Computed values

IrPtRh₂ in R3̄m, no. 166, (112̄0) surface, 12.2-Å-thick slab | GGA-PBEsol | work function: 4.98 eV
NbPd2Al3 in P4/mmm, (101) surface, 11.3 Å film | r2SCAN meta-GGA (remark: doubtful) | density of states within about 0.2 eV of the Fermi level: 0.411 states/eV per atom
ordered BaCu₂As₀.₅Sb₁.₅ in C222, no. 21 | GGA-PBEsol | density of states within about 0.4 eV of the Fermi level: 0.331 states/eV per atom
LiRhGa2 in Fm-3m, neutral Li vacancy, 64-atom cell, from the pure elements | HSE06 hybrid DFT (remark: doubtful: it includes the strain energy of another functional's geometry) | defect formation energy: 0.74 eV